Relaxed structures from a DFT study of MoO2I2 adsorbed on Mo(110) precovered with 10.7 NH per nm²

They can include metastable forms and reference structures, such as a clean host or a free molecule. Learned potentials proposed many of the starting structures, and made any amorphous part.

A slab (H12I2Mo65N12O2), relaxed in rev-vdW-DF2 with the first 32 atoms held:
93
Lattice="10.9074 0 0 -3.6358 10.2836 0 0 0 25" pbc="T T F"
Mo 0 0 6
Mo 2.727 0 6
Mo 5.454 0 6
Mo 8.181 0 6
Mo -0.909 2.571 6
Mo 1.818 2.571 6
Mo 4.545 2.571 6
Mo 7.272 2.571 6
Mo -1.818 5.142 6
Mo 0.909 5.142 6
Mo 3.636 5.142 6
Mo 6.363 5.142 6
Mo -2.727 7.713 6
Mo 0 7.713 6
Mo 2.727 7.713 6
Mo 5.454 7.713 6
Mo 0.909 1.285 8.226
Mo 3.636 1.285 8.226
Mo 6.363 1.285 8.226
Mo 9.089 1.285 8.226
Mo 0 3.856 8.226
Mo 2.727 3.856 8.226
Mo 5.454 3.856 8.226
Mo 8.181 3.856 8.226
Mo -0.909 6.427 8.226
Mo 1.818 6.427 8.226
Mo 4.545 6.427 8.226
Mo 7.272 6.427 8.226
Mo -1.818 8.998 8.226
Mo 0.909 8.998 8.226
Mo 3.636 8.998 8.226
Mo 6.363 8.998 8.226
Mo 4.572 2.494 10.418
Mo 7.303 2.528 10.436
Mo 9.966 2.631 10.439
Mo 3.656 5.067 10.422
Mo 2.739 7.637 10.443
Mo 1.841 10.216 10.443
Mo -0.9 10.273 10.447
Mo 4.564 10.275 10.442
Mo -0.001 0.057 10.503
Mo 1.819 2.553 10.475
Mo 0.915 5.124 10.47
Mo 6.413 5.108 10.473
Mo -1.833 5.188 10.478
Mo -0.003 7.714 10.458
Mo 5.499 7.701 10.506
Mo 8.159 7.746 10.55
Mo 5.629 3.44 12.62
Mo 4.656 6.025 12.62
Mo 6.501 0.882 12.666
Mo 3.696 1.186 12.73
Mo 0.907 1.435 12.677
Mo 2.926 3.801 12.716
Mo 0.111 3.933 12.673
Mo -0.818 6.534 12.737
Mo 3.727 8.631 12.65
Mo 0.993 8.884 12.749
Mo 9.026 1.717 12.754
Mo 8.139 4.334 12.78
Mo 1.946 6.331 12.776
Mo -1.785 9.147 12.793
Mo 6.256 9.378 12.766
Mo 7.212 6.911 12.978
N 7.278 2.6 13.714
N 6.236 5.137 13.693
N 5.293 7.677 13.723
N 8.175 0.015 13.758
N 4.213 2.789 13.93
N 5.033 0.24 13.969
N 2.18 0.554 13.983
O 0.39 5.521 14.012
N 2.33 7.952 13.997
N -0.48 8.164 14.002
N 8.66 5.897 14.055
N 7.66 8.611 14.111
N 3.154 5.319 14.177
H 7.253 2.594 14.746
H 6.264 5.085 14.723
H 8.124 0.019 14.788
H 5.282 7.727 14.753
H 3.731 5.691 14.947
H 5.038 0.206 14.995
H 2.178 0.644 15.007
H 4.184 2.747 14.956
H 2.311 7.851 15.025
H -0.418 8.057 15.022
Mo 1.634 4.169 15.054
H -2.013 5.89 15.057
H 7.747 8.65 15.134
I -0.73 2.369 15.34
O 2.326 2.9 15.96
I 1.508 6.133 17.057

A slab (H12I2Mo65N12O2), relaxed in rev-vdW-DF2 with the first 32 atoms held:
93
Lattice="10.9074 0 0 -3.6358 10.2836 0 0 0 25" pbc="T T F"
Mo 0 0 6
Mo 2.727 0 6
Mo 5.454 0 6
Mo 8.181 0 6
Mo -0.909 2.571 6
Mo 1.818 2.571 6
Mo 4.545 2.571 6
Mo 7.272 2.571 6
Mo -1.818 5.142 6
Mo 0.909 5.142 6
Mo 3.636 5.142 6
Mo 6.363 5.142 6
Mo -2.727 7.713 6
Mo 0 7.713 6
Mo 2.727 7.713 6
Mo 5.454 7.713 6
Mo 0.909 1.285 8.226
Mo 3.636 1.285 8.226
Mo 6.363 1.285 8.226
Mo 9.089 1.285 8.226
Mo 0 3.856 8.226
Mo 2.727 3.856 8.226
Mo 5.454 3.856 8.226
Mo 8.181 3.856 8.226
Mo -0.909 6.427 8.226
Mo 1.818 6.427 8.226
Mo 4.545 6.427 8.226
Mo 7.272 6.427 8.226
Mo -1.818 8.998 8.226
Mo 0.909 8.998 8.226
Mo 3.636 8.998 8.226
Mo 6.363 8.998 8.226
Mo 10.878 0.021 10.419
Mo 7.249 2.634 10.421
Mo 6.345 5.213 10.418
Mo 8.171 7.702 10.404
Mo 5.419 7.792 10.446
Mo -0.894 10.258 10.428
Mo 8.161 0.062 10.454
Mo 4.496 2.595 10.492
Mo 9.997 2.557 10.461
Mo -1.804 5.148 10.462
Mo 0.917 5.106 10.522
Mo 3.58 5.187 10.489
Mo 0.042 7.648 10.481
Mo 2.691 7.758 10.468
Mo 1.804 10.274 10.45
Mo 1.831 2.536 10.565
Mo -1.835 8.877 12.427
Mo 6.294 1.666 12.633
Mo 5.331 4.273 12.637
Mo 3.767 0.935 12.714
Mo 8.059 3.921 12.723
Mo 7.141 6.479 12.667
Mo 4.376 6.849 12.679
Mo 6.323 9.066 12.744
Mo 3.514 9.379 12.697
Mo 0.917 1.109 12.793
Mo 9.04 1.362 12.773
Mo -0.1 3.714 12.751
Mo 1.819 5.98 12.832
Mo -1.085 6.353 12.797
Mo 0.91 8.633 12.877
Mo 2.795 3.388 12.994
N 5.522 0.035 13.734
N 4.722 2.608 13.717
N 3.749 5.159 13.734
N 2.675 7.692 13.785
N 5.886 7.45 13.944
N -0.388 2.064 14.026
N 7.696 2.319 13.998
N -1.399 4.69 13.966
N 6.769 4.914 13.967
O -2.869 9.519 14.032
N 4.999 10.005 13.998
N 2.367 1.65 14.093
N 1.333 4.374 14.05
H 4.729 2.538 14.743
H 5.499 0.031 14.765
H 3.719 5.212 14.763
H 2.711 7.68 14.818
Mo -1.484 8.099 14.936
O 0.036 8.97 14.915
H 7.667 2.36 15.023
H -1.435 4.689 14.995
H 6.768 4.993 14.99
H 5.922 7.49 14.974
H 5.029 9.993 15.026
H 2.281 1.561 15.115
H -0.399 2.108 15.052
H 1.134 4.48 15.059
I -0.238 6.238 16.656
I 7.508 8.241 16.944

A slab (H12I2Mo65N12O2), relaxed in rev-vdW-DF2 with the first 32 atoms held:
93
Lattice="10.9074 0 0 -3.6358 10.2836 0 0 0 25" pbc="T T F"
Mo 0 0 6
Mo 2.727 0 6
Mo 5.454 0 6
Mo 8.181 0 6
Mo -0.909 2.571 6
Mo 1.818 2.571 6
Mo 4.545 2.571 6
Mo 7.272 2.571 6
Mo -1.818 5.142 6
Mo 0.909 5.142 6
Mo 3.636 5.142 6
Mo 6.363 5.142 6
Mo -2.727 7.713 6
Mo 0 7.713 6
Mo 2.727 7.713 6
Mo 5.454 7.713 6
Mo 0.909 1.285 8.226
Mo 3.636 1.285 8.226
Mo 6.363 1.285 8.226
Mo 9.089 1.285 8.226
Mo 0 3.856 8.226
Mo 2.727 3.856 8.226
Mo 5.454 3.856 8.226
Mo 8.181 3.856 8.226
Mo -0.909 6.427 8.226
Mo 1.818 6.427 8.226
Mo 4.545 6.427 8.226
Mo 7.272 6.427 8.226
Mo -1.818 8.998 8.226
Mo 0.909 8.998 8.226
Mo 3.636 8.998 8.226
Mo 6.363 8.998 8.226
Mo 2.703 0.015 10.434
Mo 10.882 0.062 10.438
Mo 9.975 2.628 10.433
Mo -1.834 5.215 10.439
Mo -0.002 7.703 10.408
Mo 5.43 7.746 10.428
Mo -2.751 7.786 10.432
Mo 8.139 0.015 10.479
Mo 1.806 2.56 10.468
Mo 7.229 2.604 10.487
Mo 0.919 5.131 10.461
Mo 3.639 5.095 10.507
Mo 6.313 5.187 10.473
Mo 2.748 7.654 10.481
Mo 1.838 10.279 10.471
Mo 4.554 2.541 10.559
Mo 0.876 8.938 12.483
Mo 9 1.651 12.648
Mo 8.073 4.227 12.637
Mo 7.12 6.807 12.63
Mo 6.264 9.348 12.647
Mo -1.002 6.507 12.706
Mo -1.875 9.07 12.733
Mo 3.572 1.129 12.78
Mo 0.829 1.367 12.77
Mo 2.631 3.716 12.783
Mo -0.107 3.942 12.757
Mo 4.58 5.926 12.8
Mo 1.663 6.332 12.839
Mo 3.732 8.521 12.783
Mo 6.478 0.806 12.931
Mo 5.533 3.354 12.965
N 6.492 5.122 13.707
N 5.464 7.655 13.732
N 4.665 10.242 13.735
N 7.434 2.555 13.76
N -2.34 7.443 13.921
N 2.293 2.067 14.037
N -0.505 2.318 14.002
N 1.343 4.683 14.04
N -1.429 4.916 13.967
O 2.269 9.364 14.028
O -0.302 9.548 14.044
N -3.205 10.002 13.982
N 5.027 1.696 14.086
N 4.082 4.349 14.065
H 6.465 5.182 14.735
H 7.474 2.56 14.79
H 5.475 7.661 14.766
Mo 1.117 7.913 14.8
H 4.673 10.18 14.765
H -0.537 2.351 15.028
H -1.449 5.036 14.989
H -2.326 7.485 14.952
H -3.208 9.993 15.009
H 4.906 1.608 15.103
H 2.28 2.079 15.064
H 3.943 4.419 15.082
H 1.296 4.66 15.065
I 3.195 7.116 16.421
I -0.574 7.082 16.782

A slab (H12I2Mo65N12O2), relaxed in rev-vdW-DF2 with the first 32 atoms held:
93
Lattice="10.9074 0 0 -3.6358 10.2836 0 0 0 25" pbc="T T F"
Mo 0 0 6
Mo 2.727 0 6
Mo 5.454 0 6
Mo 8.181 0 6
Mo -0.909 2.571 6
Mo 1.818 2.571 6
Mo 4.545 2.571 6
Mo 7.272 2.571 6
Mo -1.818 5.142 6
Mo 0.909 5.142 6
Mo 3.636 5.142 6
Mo 6.363 5.142 6
Mo -2.727 7.713 6
Mo 0 7.713 6
Mo 2.727 7.713 6
Mo 5.454 7.713 6
Mo 0.909 1.285 8.226
Mo 3.636 1.285 8.226
Mo 6.363 1.285 8.226
Mo 9.089 1.285 8.226
Mo 0 3.856 8.226
Mo 2.727 3.856 8.226
Mo 5.454 3.856 8.226
Mo 8.181 3.856 8.226
Mo -0.909 6.427 8.226
Mo 1.818 6.427 8.226
Mo 4.545 6.427 8.226
Mo 7.272 6.427 8.226
Mo -1.818 8.998 8.226
Mo 0.909 8.998 8.226
Mo 3.636 8.998 8.226
Mo 6.363 8.998 8.226
Mo 10.878 0.021 10.419
Mo 7.249 2.634 10.42
Mo 6.345 5.213 10.418
Mo 8.171 7.702 10.404
Mo 5.419 7.792 10.446
Mo -0.894 10.258 10.428
Mo 8.161 0.062 10.454
Mo 4.496 2.595 10.492
Mo 9.998 2.557 10.461
Mo -1.804 5.148 10.462
Mo 0.917 5.106 10.522
Mo 3.58 5.187 10.489
Mo 0.042 7.648 10.481
Mo 2.691 7.758 10.467
Mo 1.804 10.274 10.45
Mo 1.831 2.536 10.565
Mo -1.834 8.879 12.426
Mo 6.294 1.666 12.633
Mo 5.331 4.273 12.637
Mo 3.767 0.935 12.715
Mo 8.059 3.921 12.723
Mo 7.14 6.479 12.667
Mo 4.375 6.849 12.679
Mo 6.324 9.066 12.745
Mo 3.514 9.38 12.697
Mo 0.917 1.11 12.793
Mo 9.04 1.362 12.773
Mo -0.1 3.715 12.751
Mo 1.819 5.981 12.832
Mo -1.087 6.353 12.797
Mo 0.91 8.633 12.876
Mo 2.795 3.388 12.995
N 5.522 0.035 13.734
N 4.722 2.609 13.717
N 3.749 5.16 13.734
N 2.675 7.693 13.785
N 5.886 7.45 13.944
N -0.389 2.065 14.026
N 7.696 2.319 13.998
N -1.4 4.69 13.966
N 6.769 4.914 13.967
O -2.868 9.52 14.032
N 4.999 10.005 13.998
N 2.367 1.65 14.094
N 1.333 4.375 14.051
H 4.729 2.538 14.744
H 5.499 0.032 14.765
H 3.719 5.213 14.763
H 2.711 7.68 14.818
Mo -1.485 8.099 14.935
O 0.035 8.97 14.912
H 7.667 2.36 15.023
H -1.434 4.69 14.995
H 6.768 4.994 14.991
H 5.92 7.492 14.974
H 5.028 9.993 15.026
H 2.281 1.561 15.115
H -0.4 2.109 15.052
H 1.133 4.482 15.059
I -0.237 6.239 16.654
I 7.507 8.242 16.942

A slab (H12I2Mo65N12O2, net moment 0.7 μB), relaxed in rev-vdW-DF2 with the first 32 atoms held:
93
Lattice="10.9074 0 0 -3.6358 10.2836 0 0 0 25" pbc="T T F"
Mo 0 0 6
Mo 2.727 0 6
Mo 5.454 0 6
Mo 8.181 0 6
Mo -0.909 2.571 6
Mo 1.818 2.571 6
Mo 4.545 2.571 6
Mo 7.272 2.571 6
Mo -1.818 5.142 6
Mo 0.909 5.142 6
Mo 3.636 5.142 6
Mo 6.363 5.142 6
Mo -2.727 7.713 6
Mo 0 7.713 6
Mo 2.727 7.713 6
Mo 5.454 7.713 6
Mo 0.909 1.285 8.226
Mo 3.636 1.285 8.226
Mo 6.363 1.285 8.226
Mo 9.089 1.285 8.226
Mo 0 3.856 8.226
Mo 2.727 3.856 8.226
Mo 5.454 3.856 8.226
Mo 8.181 3.856 8.226
Mo -0.909 6.427 8.226
Mo 1.818 6.427 8.226
Mo 4.545 6.427 8.226
Mo 7.272 6.427 8.226
Mo -1.818 8.998 8.226
Mo 0.909 8.998 8.226
Mo 3.636 8.998 8.226
Mo 6.363 8.998 8.226
Mo 5.413 0.02 10.447
Mo 8.159 0.082 10.442
Mo 1.826 2.531 10.443
Mo 7.245 2.646 10.444
Mo 6.331 5.216 10.448
Mo 5.427 7.789 10.45
Mo -0.9 10.237 10.44
Mo 0.007 0.015 10.486
Mo -0.902 2.588 10.488
Mo 4.501 2.588 10.457
Mo 0.928 5.103 10.47
Mo -1.815 5.157 10.482
Mo 3.582 5.167 10.476
Mo -2.722 7.726 10.489
Mo 0.014 7.668 10.454
Mo 2.68 7.733 10.461
Mo 3.504 9.41 12.645
Mo 3.678 0.9 12.698
Mo 0.92 1.072 12.725
Mo 6.23 1.7 12.667
Mo 2.774 3.466 12.71
Mo 0.001 3.637 12.721
Mo 8.072 3.932 12.746
Mo 5.321 4.255 12.669
Mo -0.917 6.208 12.719
Mo 4.401 6.835 12.67
Mo 0.952 8.613 12.722
Mo -1.81 8.783 12.732
Mo 8.992 1.366 12.762
Mo 1.847 6.025 12.819
Mo 7.163 6.507 12.76
Mo 6.264 9.079 12.754
N 5.449 0.014 13.686
N 4.51 2.569 13.721
N 3.652 5.137 13.719
N 2.733 7.748 13.706
N -0.35 2.054 13.988
N 7.671 2.316 14.008
N -1.298 4.611 13.963
N 6.759 4.887 14.006
N -2.189 7.187 13.979
N 5.845 7.465 14.003
N -3.086 9.771 13.981
N 4.938 10.026 13.995
H 2.833 7.835 14.733
H 1.831 10.268 14.718
H 4.532 2.542 14.751
H 3.679 5.112 14.75
H -0.428 2.065 15.011
H 7.646 2.337 15.034
H -1.385 4.64 14.985
H 6.738 4.906 15.032
H -2.237 7.212 15.004
H 5.774 7.496 15.028
H -3.179 9.78 15.003
H 4.842 9.988 15.018
I 1.169 5.627 15.925
I -0.295 9.364 16.315
O 3.22 8.482 16.66
Mo 1.726 7.893 17.314
O 1.62 7.661 18.999

A slab (H12I2Mo65N12O2, net moment 0.7 μB), relaxed in rev-vdW-DF2 with the first 32 atoms held:
93
Lattice="10.9074 0 0 -3.6358 10.2836 0 0 0 27.5" pbc="T T F"
Mo 0 0 6
Mo 2.727 0 6
Mo 5.454 0 6
Mo 8.181 0 6
Mo -0.909 2.571 6
Mo 1.818 2.571 6
Mo 4.545 2.571 6
Mo 7.272 2.571 6
Mo -1.818 5.142 6
Mo 0.909 5.142 6
Mo 3.636 5.142 6
Mo 6.363 5.142 6
Mo -2.727 7.713 6
Mo 0 7.713 6
Mo 2.727 7.713 6
Mo 5.454 7.713 6
Mo 0.909 1.285 8.226
Mo 3.636 1.285 8.226
Mo 6.363 1.285 8.226
Mo 9.089 1.285 8.226
Mo 0 3.856 8.226
Mo 2.727 3.856 8.226
Mo 5.454 3.856 8.226
Mo 8.181 3.856 8.226
Mo -0.909 6.427 8.226
Mo 1.818 6.427 8.226
Mo 4.545 6.427 8.226
Mo 7.272 6.427 8.226
Mo -1.818 8.998 8.226
Mo 0.909 8.998 8.226
Mo 3.636 8.998 8.226
Mo 6.363 8.998 8.226
Mo 8.158 0.01 10.443
Mo 4.529 2.642 10.447
Mo 3.627 5.226 10.444
Mo -2.698 7.641 10.436
Mo 5.44 7.741 10.447
Mo 5.436 0.057 10.453
Mo 9.994 2.529 10.503
Mo 1.773 2.578 10.5
Mo 7.274 2.569 10.451
Mo -1.795 5.09 10.455
Mo 0.891 5.178 10.453
Mo 6.376 5.159 10.463
Mo -0.011 7.722 10.465
Mo 2.698 7.785 10.46
Mo 7.271 10.233 10.484
Mo -0.929 10.277 10.454
Mo 7.228 6.369 12.629
Mo 6.423 8.851 12.586
Mo 3.542 1.654 12.657
Mo 5.339 3.905 12.712
Mo 2.578 4.306 12.67
Mo -0.875 6.023 12.728
Mo 4.476 6.461 12.716
Mo 1.671 6.838 12.712
Mo -1.743 8.675 12.692
Mo 0.816 9.398 12.694
Mo 1.009 0.922 12.768
Mo 9.051 1.179 12.773
Mo 6.298 1.375 12.77
Mo 0.065 3.405 12.79
Mo 8.075 3.785 12.76
Mo 3.618 9.068 12.771
N 2.748 0.008 13.747
N 1.97 2.623 13.695
N -0.066 7.725 13.743
N 0.872 5.135 13.769
N 7.76 2.199 14.032
N 4.96 2.337 13.991
N 4.079 4.886 13.987
N 8.452 5.397 14.015
N 3.209 7.442 14.002
N 5.19 9.737 13.953
N 2.277 10.03 14.009
N -0.402 1.778 14.053
H 1.934 2.6 14.727
H 0.91 5.142 14.8
H -0.072 7.802 14.774
H -0.814 10.191 14.774
H 4.865 2.388 15.014
H 4.023 4.881 15.011
H 8.397 5.442 15.039
H 3.219 7.446 15.029
H 5.268 9.723 14.978
H 2.225 10.058 15.035
H -0.433 1.753 15.082
H 7.709 2.186 15.058
O -0.519 9.246 16.478
I 3.016 2.485 17.362
I 7.014 10.245 17.459
Mo -1.241 10.186 17.743
O -0.827 9.703 19.317

A slab (H12Mo64N12), relaxed in rev-vdW-DF2 with the first 32 atoms held:
88
Lattice="10.9074 0 0 -3.6358 10.2836 0 0 0 25" pbc="T T F"
Mo 0 0 6
Mo 2.727 0 6
Mo 5.454 0 6
Mo 8.181 0 6
Mo -0.909 2.571 6
Mo 1.818 2.571 6
Mo 4.545 2.571 6
Mo 7.272 2.571 6
Mo -1.818 5.142 6
Mo 0.909 5.142 6
Mo 3.636 5.142 6
Mo 6.363 5.142 6
Mo -2.727 7.713 6
Mo 0 7.713 6
Mo 2.727 7.713 6
Mo 5.454 7.713 6
Mo 0.909 1.285 8.226
Mo 3.636 1.285 8.226
Mo 6.363 1.285 8.226
Mo 9.089 1.285 8.226
Mo 0 3.856 8.226
Mo 2.727 3.856 8.226
Mo 5.454 3.856 8.226
Mo 8.181 3.856 8.226
Mo -0.909 6.427 8.226
Mo 1.818 6.427 8.226
Mo 4.545 6.427 8.226
Mo 7.272 6.427 8.226
Mo -1.818 8.998 8.226
Mo 0.909 8.998 8.226
Mo 3.636 8.998 8.226
Mo 6.363 8.998 8.226
Mo 1.832 2.544 10.442
Mo 4.567 2.497 10.44
Mo 7.294 2.536 10.439
Mo 9.969 2.643 10.438
Mo 0.912 5.123 10.443
Mo 3.651 5.056 10.435
Mo 2.749 7.644 10.447
Mo 1.839 10.222 10.449
Mo -0.888 10.268 10.441
Mo 0.002 0.049 10.49
Mo 8.206 0.003 10.455
Mo 6.405 5.1 10.482
Mo 9.061 5.192 10.469
Mo 0.001 7.711 10.451
Mo 5.511 7.7 10.508
Mo -2.737 7.742 10.557
Mo 0.868 1.46 12.596
Mo 0.089 3.922 12.565
Mo 4.667 6.023 12.644
Mo 6.472 0.891 12.691
Mo 9.011 1.672 12.722
Mo 5.589 3.428 12.669
Mo 2.804 3.83 12.717
Mo 1.93 6.365 12.729
Mo -0.75 6.487 12.72
Mo 3.739 8.631 12.662
Mo 3.672 1.21 12.755
Mo 8.144 4.285 12.78
Mo 0.991 8.911 12.761
Mo -1.775 9.139 12.778
Mo 6.268 9.38 12.778
Mo 7.231 6.891 12.969
N 6.25 5.128 13.72
N 5.314 7.676 13.728
N 8.177 0.011 13.775
N 7.301 2.587 13.756
N 5.012 0.261 14.006
N 2.104 0.572 13.96
N 4.069 2.839 13.98
N 3.207 5.393 13.994
N 8.743 5.839 14.042
N 2.32 7.947 14
N -0.469 8.133 13.995
N 7.679 8.585 14.104
H 8.118 0.032 14.805
H 7.255 2.569 14.786
H 6.272 5.082 14.751
H 5.317 7.715 14.757
H 5.017 0.215 15.032
H 2.06 0.595 14.985
H 4.102 2.84 15.006
H 3.273 5.377 15.017
H 2.352 7.9 15.025
H -0.456 8.09 15.022
H -2.026 5.881 15.06
H 7.784 8.631 15.127
